Simulation summary

C6H13NO4 (P2/c, #13)
functional: r²SCAN+rVV10 shifted to the HSE06 gap
refractive index along the b axis at 589 nm: 1.49
principal refractive index at 589 nm (axis inclined 16° to c): 1.54
index of refraction at 589 nm along a principal axis tilted 18° from a: 1.58